DFT results

Crystal, Symmetry, System, Functional, Remark, Result
rhombohedral MoTiCSi, #160, -, DFT-PBEsol, -, "near-Fermi-level density of states (DOS, window half-width ≈ 0.2 eV) 0.784 states/eV per atom; Fermi-surface average of vF 3.515 10⁵ m/s"
orthorhombic TiAl₃Cu₁₂, #42, "uniaxial [100] strain of +1%, laterally clamped", DFT-r2SCAN, -, "near-Fermi-level density of states (DOS, window half-width ≈ 0.4 eV) 0.300 states/eV per atom; energy relative to the unstrained structure 0.913 meV per atom; uniaxial normal stress (compression negative) 2.716 GPa"
CaCd2SSe2, Imm2, -, PET-OMat-S (machine-learned potential), without LO-TO splitting, highest-frequency Γ mode without LO–TO splitting 267 cm-1
tetragonal Pb₂MgSSe₂, #107, -, PET-OMAD-S (machine-learned potential), -, K0 50 GPa
tetragonal Pt₃Pd₅, #119, -, DFT (LDA), -, calculated E_gap 0.0 eV
triclinic C₁₆H₁₂N₈Se₂, #2, -, SOGGA, doubtful, harmonic mean of the directional hole effective masses 3.728 m₀
cubic CoPt₇, #225, +2% biaxial (001) strain at constant perpendicular cell length, MEAM (force field), -, energy relative to the unstrained structure 19.38 meV per atom; direction-averaged in-plane stress σip (positive for tension) 9.971 GPa
Ni5AgSe, P4/mmm, -, SevenNet-0 (machine-learned potential), -, K0 144 GPa
LuCo2Ni, P4/mmm, -, DFT-r2SCAN, doubtful: it relaxed to a cell whose proportions differ from the given one's by over 8%, heat of formation -0.1 eV per atom
PbSb2O6, P-31m, +1.5% uniaxial strain along [1-100], DFT (LDA), -, electron effective mass 0.41 m₀
orthorhombic IrPdSi₂, #26, -, DFT (LDA), doubtful: it includes the strain energy of another functional's geometry, heat of formation -0.7 eV per atom
Ti₄SiC₃ MAX phase, -, -, DFT-r2SCAN, -, mean atomic volume 12 Å^3/atom
vacancy-ordered double perovskite rubidium chloroplatinate, -, (001) plane strained biaxially by -0.5%, CHGNet 0.3.0 (machine-learned potential), -, energy relative to the unstrained structure 0.065 meV per atom; direction-averaged in-plane stress σip (positive for tension) -0.071 GPa
orthorhombic Cd₂FeHgTe₄, #25, -, DFT-r2SCAN, -, mean atomic volume 33 Å^3/atom
cubic RbKZnTe, #216, -, DFT-PBEsol, -, softest optical mode frequency at q = 0 (negative if unstable) 47.90 cm-1; average electronic part of the relative permittivity 7.103; direction-averaged n(0) 2.665; signed birefringence (nε − nω) 0.000
LaGaH6, R-3m, -, DFT-HSE06, -, heat of formation -0.2 eV per atom